Calculated properties

an H interstitial defect near the SiO2–GaN(1-100) interface (z = 2.9 Å into a-SiO2 (z = 0 at interface 2), nearest bonded atoms 1 O at q = +1 and 2 Ga at q = -1) was studied in HSE06 hybrid DFT (remark: one site in one model; this method missed its lab check), where its isotropic H-1 hyperfine coupling constant of the atom with the largest spin density, charge state 0 equals 1452.0 MHz.
Within HSE06 hybrid DFT, H_i near the o-HfO2(100)/a-SiO2 interface (within amorphous SiO2, 2.8 Å off interface 2, attached to 1 O in charge state q = +1, to 1 Hf and 1 Si in charge state q = -1) (remark: one site in one model; this method missed its lab check) is found to have an isotropic H-1 hyperfine coupling constant of the atom with the largest spin density, charge state 0 of 1452.8 MHz.